Computed values

hexagonal FeWP2 (space group P63/mmc), spin-paired calculation by r2SCAN → average volume per atom 13 Å3/atom
orthorhombic SnHgAg2Se4 (space group Pmn21) by r2SCAN → net magnetic moment μ 0.0 Bohr magnetons per atom
orthorhombic GaMgSbTe (space group Pmm2) by HSE06 → calculated smallest direct band-gap energy Eg,dir 1.21 eV
rorisite (calcium chloride fluoride) by r²SCAN+rVV10 → crystallographic density Dx 3.12 g/cc, ΔE vs. competing phases -44 meV per atom, atomization energy per atom 5.05 eV atom⁻¹